Calculated properties

Formula; Space group; Case; Method; Remark; Eb of one added H atom [eV]; Relaxation volume of one H interstitial [Å³]; Change in total magnetic moment of the cell on adding one H atom [Bohr magnetons]
Mg2Tm; P63/mmc; H_i defect; r2SCAN; 4f moments left out; 0.57; 1.5; 0.00
Al7Ni16Dy6; Fm-3m; H_i defect; r2SCAN; 4f moments left out; 1.26; -3.6; -0.70